[PBEsol+D3(BJ)] H2CuSeO5 (P-1), neutral F interstitial, 36-atom cell (remark: doubtful): cell spin magnetic moment = 0.999 μB, largest atomic spin magnetic moment = 0.612 μB
[r²SCAN] SnTaNbO6 (Cm), neutral O vacancy (site 5 of 6), 27-atom cell, from the pure elements: defect formation enthalpy ΔHf = 5.86 eV
[HSE] Ga5N2As3 (C2, #5), neutral N vacancy, 30-site supercell: calculated maximum bandgap in the neighbourhood of the Fermi energy = 0.394 eV, calculated energy of the lowest unoccupied state relative to the highest occupied state = 0.000 eV
[WC] LaYAuSi3 (Fmmm, #69), Ca atom occupying a La lattice site, 1-in-4 replacement: density of electronic states g(E) within roughly 0.4 eV on either side of the Fermi level = 0.359 states/eV per atom
[SevenNet-0 (machine-learned potential)] FePd2Cu (P4/mmm, #123) (remark: doubtful: it relaxed to a cell whose proportions differ from the given one's by over 8%; without LO-TO splitting): ω_max(Γ) = 210 cm^-1
[optPBE-vdW] Mn3Fe8Si5 (Pm-3m, #221), neutral Si vacancy (site 2 of 3), 32-atom supercell, referenced to the pure elements (remark: doubtful: it includes the strain energy of another functional's geometry): defect formation enthalpy ΔHf = 3.27 eV
[LDA] Ca2CdAsBi (Cmc21), (100) surface, 6.7 Å film: E_vac − E_VBM = 4.15 eV
[MACE-MPA-0+D3(BJ) (machine-learned potential)] Cs3RbCa2H8 (Amm2): formation energy from the elements = -0.47 eV per atom
[r²SCAN] A15 Cr3Ge, Zn atom occupying a Cr lattice site, 1-in-24 replacement: density of electronic states g(E) within roughly 0.4 eV on either side of the Fermi level = 0.740 states/eV per atom
[HSE] LaPd4In2, (101) thin film, thickness ≈ 9 Å, indices referred to the ordered cell, Ga substituted for the outermost In: density of electronic states g(E) within roughly 0.2 eV on either side of the Fermi level = 0.333 states/eV per atom
[r²SCAN] Nb2Si3C5 (P3m1, #156), B atom occupying a C lattice site (site 3 of 5), 1-in-20 replacement: substitutional energy = 0.98 eV
[PET-OMat-S (machine-learned potential)] Zr2InAl (I-4m2, #119): K0 = 92 GPa